- BiCa₂O₆Sb (R-3, No. 148), tungsten atom occupying an antimony lattice site, substituted fraction x = 1/4: vdW-DF-cx net spin magnetic moment per cell 1 μB, maximum site-projected spin moment 0.496 μB
- F₅NiRb₂ (P4/mmm, No. 123): HSE06 calculated maximum bandgap in the neighbourhood of the Fermi energy 2.859 eV, calculated ε(lowest unoccupied) − ε(highest occupied) 2.859 eV, maximum site-projected spin moment 0.914 μB
- Au₂Si₂Th (I4/mmm, No. 139): r²SCAN N(E) within ~0.2 eV of E_F 0.280 states/eV per atom
- NiTi₃, (001)-oriented film, about 8 Å thick, with iron in place of the outermost nickel: HSE06 electron work function 4.21 eV
- OsSbTa, (110)-oriented film, around 13 Å in thickness, indices relative to the ordered structure's axes, outermost Sb exchanged for Bi: MGGAC ionisation energy 4.29 eV
- AgIrPt₆ (P4/mmm, No. 123): HSE06 atomic volume 15.2 Å³/atom
- GaSb (gallium antimonide) (R-3m, No. 166), (0001) slab, slab thickness = 14.2 Å: PBEsol N(E) within ~0.2 eV of E_F 0.637 states/eV per atom
- As₄Fe (C2/m, No. 12): SevenNet-l3i5 (machine-learned potential) atomic volume 18.6 Å³/atom
- La3CuSiS7 (P63), Se substituting for S (site 3 of 3), 1 in 28: PBEsol0 calculated maximum bandgap in the neighbourhood of the Fermi energy 3.236 eV, calculated ε(lowest unoccupied) − ε(highest occupied) 3.236 eV
- AsRu₆Ti₅ (Immm, No. 71), (001) slab, slab thickness = 19.3 Å: HSE06 calculated E_g 0.00 eV
- Ga₂IrLaPd (P4/nmm, No. 129), (100) slab, slab thickness = 8.5 Å: r²SCAN surface energy per unit area 1.18 J/m^2
- Al₂GaP₃ (C222₁, No. 20): HSE06 calculated min. direct gap 2.289 eV
- C₂HfIn₂V₃ (P3m1, No. 156), (11-20) slab, slab thickness = 4.6 Å: HISS (remark: doubtful: it includes the strain energy of another functional's geometry) surface energy per unit area 1.97 J/m^2
- AgRh₂Se₄ (I4₁/amd, No. 141): r²SCAN+rVV10 N(E) within ~0.4 eV of E_F 0.497 states/eV per atom
- Cr₃V₈W (C2/m, No. 12): SevenNet-l3i5 (machine-learned potential) bulk modulus B_0 204 GPa
- Al₈Ir₄V₃ (Pm-3m, No. 221): r²SCAN N(E) within ~0.4 eV of E_F 0.519 states/eV per atom, spin polarization P close to the Fermi level 45.48 %, maximum site-projected spin moment 2.180 μB
- CoMgRuSi (F-43m, No. 216): PET-OMat-S (machine-learned potential) aggregate compressional wave velocity V_P 6.464 km s⁻¹, transverse elastic wave velocity in the polycrystal 3.523 km s⁻¹, Debye temperature Θ_D from the average sound velocity 502.8 K
- Ba₂LiO₆Ru (Fm-3m, No. 225), calcium atom occupying a barium lattice site, substituted fraction x = 1/8: HSE06 (remark: doubtful: it includes the strain energy of another functional's geometry) substitutional energy -0.20 eV
- HfTiZr2Co2Si4 (C222): LDA total magnetic moment per atom 0.15 Bohr magnetons per atom
- Ba4Au5Ge3 (Cm), neutral Ba vacancy (next to 6 Au, 1 Ba and 6 Ge), 36-atom cell, from the pure elements: optB88-vdW (remark: doubtful: it includes the strain energy of another functional's geometry) formation energy E_f 3.47 eV
- Mg2ZnO3 (Ama2): LDA atomic volume 14.1 Å³/atom
- orthorhombic ruthenium diboride, (100) slab, slab thickness = 5.7 Å: GAM (remark: doubtful: it includes the strain energy of another functional's geometry) surface energy per unit area 2.74 J/m^2
- O₂PbZn (P4mm, No. 99), 2D slab, 2 layers thick: rev-vdW-DF2 cleaving energy 0.27 J/m^2
- Ru2IrCo2 (R3m), Au substituting for Co (next to 6 Co and 6 Ru), 25% Au: SOGGA11 N(E) within ~0.4 eV of E_F 1.310 states/eV per atom, spin polarization P close to the Fermi level -5.51 %, maximum site-projected spin moment 1.068 μB